Mo2Co (space group Fm-3m, no. 225), external pressure of 3 GPa
functional: DFT (PBE)
density of states within about 0.2 eV of the Fermi level: 1.247 states/eV per atom

PbSiGe2 (space group P3m1, no. 156), (11-20)-plane biaxial strain: -3%, cell clamped out of plane
functional: DFT (PBEsol)
density of states within about 0.2 eV of the Fermi level: 0.189 states/eV per atom
energy relative to the unstrained cell: 20.67 meV/atom
mean in-plane stress, positive in tension: -4.418 GPa